{"formula": "Y2Ti2O5S2", "sg": "I4/mmm", "case": "(101) surface, 7.4 Å film", "xc": "HSE06 hybrid DFT", "mean distance to the closest neighbouring atom [Å]": 2.098, "film thickness t from the outermost nuclear positions [Å]": 6.321, "minimum nearest-neighbour distance [Å]": 1.774}
{"formula": "InIrFeTi", "sg": "No. 216", "xc": "r2SCAN meta-GGA", "volume [A^3/atom]": 14.8}
{"formula": "Ag2Cr2O7", "sg": "P-1", "case": "Mo substituting for Cr (site 1 of 2), 1 in 8", "xc": "HSE06 hybrid DFT", "remark": "doubtful: the cells may differ in a second way, such as a distortion that only some of them made, so their differences needn't come from the stated change", "calculated largest eigenvalue gap in the neighborhood of the Fermi level [eV]": 2.364, "calculated occupied-unoccupied gap [eV]": 2.364}
{"formula": "CrTl₂AgCl₆", "sg": "No. 12", "xc": "PBEsol+DMFT", "largest long-lived d-shell local moment in the paramagnetic state [μ_B]": 3.105, "largest unscreened (instantaneous) d-shell local moment [μ_B]": 3.265}